Computed values

According to r2SCAN ΔSCF on r2SCAN+rVV10 geometries, a surface Ta atom (bonded to 5 N, and to N of the adsorbate; 0.5 Å below the adsorbate-free surface's top heavy atom; one of 2 alike) beside intact adsorbed NH2 on distorted form of the adsorbate-free c-TaN(100) surface (adsorbed at an areal density of 0.65/nm²) (remark: its lab check passed, but had no case like this; the thin slab distorts; the surface is metastable, as it has a lower form; the slab is probably too thin, so it may be 0.4 eV off) has a ΔBE(Ta 4f7/2) vs. the substrate peak of -0.24 eV, an initial-state contribution to the substrate-referenced tantalum 4f7/2 binding-energy shift of -0.34 eV and a core-hole screening contribution to the Ta 4f7/2 BE shift relative to the substrate signal of 0.10 eV.